Computed values

* a shorted capacitor of polar (Pca21) Hf0.5Zr0.5O2 (111) between Ru(0001) electrodes, 6 cation planes thick, ordered alloy, hcp Ru strained to fit the film, abrupt single-domain model, polarization counted from cubic fluorite, with 1/2 F added for each outermost cation at its top interface, polarized away from the top interface: PBEsol on r2SCAN+rVV10 geometries (remark: not checked against measurements) out-of-plane electric field in the film (negative if it opposes the polarization) 1.7 MV/cm
* TaN/o-Hf₀.₅Zr₀.₅O₂/TaN stack in short circuit ((001)-oriented Pca2_1 film, Ta-terminated (111) electrodes), 8 cation planes thick, ordered alloy, rock-salt TaN strained to fit the film, abrupt single-domain model, polarization counted from cubic fluorite: r2SCAN+rVV10 (remark: not checked against measurements; an electrode reconstructed) out-of-plane electric field in the film (negative if it opposes the polarization) 3.7 MV/cm
* MFM capacitor of tetragonal (P4mm) BaTiO₃ (001) with its TiC(001) top and bottom electrodes shorted, 17 cation planes thick, ending in TiO2, rock-salt TiC strained to fit the film, abrupt single-domain model: TASK on r2SCAN+rVV10 geometries (remark: not checked against measurements; the electrode is strained by up to 8.2%; carriers spilled into the film in r2SCAN+rVV10, so barriers and fields reflect a pinned band edge, not the interface) out-of-plane electric field in the film (negative if it opposes the polarization) -2.8 MV/cm
* wurtzite-phase Al₀.₆₇Sc₀.₃₃N(0001) layer between two aluminum (111) contacts held at the same potential, 8 cation planes thick, ordered alloy with zigzag chains of the rarer cation, fcc Al strained to fit the film, abrupt single-domain model, with 2/3 N added for each outermost cation at its top interface, polarized toward the top interface: TASK on r2SCAN+rVV10 geometries (remark: not checked against measurements; an electrode reconstructed) out-of-plane electric field in the film (negative if it opposes the polarization) 0.3 MV/cm
* short-circuited V/o-Hf₀.₅Zr₀.₅O₂/V heterostructure (polar Pca2_1 phase, all layers (111)-oriented), 6 cation planes thick, ordered alloy, bcc V strained to fit the film, abrupt single-domain model, polarization counted from cubic fluorite: LDA on r2SCAN+rVV10 geometries (remark: not checked against measurements; an electrode reconstructed) out-of-plane electric field in the film (negative if it opposes the polarization) 1.1 MV/cm
* a shorted capacitor of polar (Pca21) Hf0.5Zr0.5O2 (001) between Ti-ended TiN(111) electrodes, 10 cation planes thick, ordered alloy, rock-salt TiN strained to fit the film, abrupt single-domain model, polarization counted from cubic fluorite: TASK on r2SCAN+rVV10 geometries (remark: not checked against measurements; the film became distorted at an interface) out-of-plane electric field in the film (negative if it opposes the polarization) -2.2 MV/cm
* shorted BaTiO₃ FeCAP (P4mm phase, (001) orientation) with SrO-terminated SrRuO₃(001) on both sides, 17 cation planes thick, ending in TiO2, at -1% biaxial strain, cubic perovskite SrRuO3 strained to fit the film, abrupt single-domain model: PBEsol on r2SCAN+rVV10 geometries (remark: not checked against measurements; sensitive to spin; a band edge is near the Fermi level in r2SCAN+rVV10, so carriers may spill into the film) out-of-plane electric field in the film (negative if it opposes the polarization) -2.7 MV/cm
* orthorhombic (Pca2_1) Hf₀.₅Zr₀.₅O₂(001) ferroelectric capacitor with Hf(0001) electrodes at zero bias, 8 cation planes thick, ordered alloy, hcp Hf strained to fit the film, abrupt single-domain model, polarization counted from cubic fluorite: RPBE on r2SCAN+rVV10 geometries (remark: not checked against measurements; the electrode is strained by up to 5.1%) out-of-plane electric field in the film (negative if it opposes the polarization) 2.1 MV/cm